Computed values

tetragonal N16 Sr8 Ti7 V1 (P4mm, #99) (double counting: fixed, bands: r2scan, kelvin: 600) was studied in r2SCAN+DMFT at 600 K with a fixed double counting, where its percentage of magnetic-ion-derived states at the poorer edge of the DMFT gap E_g, reported as 0 if E_g is zero or set by a wide band equals 0.00 %.

Within PBEsol+DMFT at 600 K with a fixed double counting, Nb3V2Te4 (C2/m) (double counting: fixed, bands: pbesol, kelvin: 600) is found to have a percentage of magnetic-ion-derived states at the poorer edge of the DMFT gap E_g, reported as 0 if E_g is zero or set by a wide band of 0.00 %.